Computed values

compound; space group; method; density [g cm⁻³]; nearest-neighbor distance averaged over all atoms [Å]; length of lattice vector a [Å]; unit-cell parameter b [Å]; unit cell dimension c [Å]; average of the 6 shortest interatomic distances from the Ti site [Å]
Hf2Ti2CN3; Pmmm; DFT (PBEsol); 9.917; 2.178; 3.103; 4.398; 6.219; 2.198